Within r2SCAN+rVV10, scandium silicide (Sc5Si3) (#193) is found to have a mean atomic volume of 19.5 Å3/atom.

W2Mo3Si3 (Ibam) was studied in r2SCAN meta-GGA, where its E_f equals -0.30 eV/atom.

Within r2SCAN meta-GGA, manganese iron germanide (Mn3Fe3Ge2) (#187) is found to have a total magnetic moment per atom of 1.33 μB/atom.

Zr4TiN5 (C2/m) was studied in r2SCAN meta-GGA, where its mean atomic volume equals 11.6 Å3/atom.